DFT results

bare anatase TiO2(101), surface Ti atom (bonded to 5 O, and to F of the adsorbate; 0.9 Å below the adsorbate-free surface's top heavy atom; one of 2 alike) beside reacted hexafluorobutadiene (rearranged), coverage 0.86 per nm²
functional: PBEsol ΔSCF on r2SCAN+rVV10 geometries
remark: its lab check passed, but had no case like this; its calibration, in a metal, may not carry over; other products may be lower; less sure for a transition metal in a compound
Ti 2p3/2 core-level binding energy (CLBE, from the surface's pre-adsorption vacuum level, aligned to one measured peak): 462.87 eV

bare TiN (100) substrate, surface Ti atom (bonded to 5 N, and to B of the adsorbate; level with the adsorbate-free surface's top heavy atom) beside the adsorbed product of the step B2H6 → H* + B2H5* (B2H6 dissociates at its B-H bond), surface coverage 0.86 nm⁻²
functional: r2SCAN ΔSCF on r2SCAN+rVV10 geometries
remark: its lab check passed, but had no case like this; its calibration, in a metal, may not carry over; the product may have lower forms
Ti 2p3/2 BE (vs. EF, one-point calibration to experiment): 454.89 eV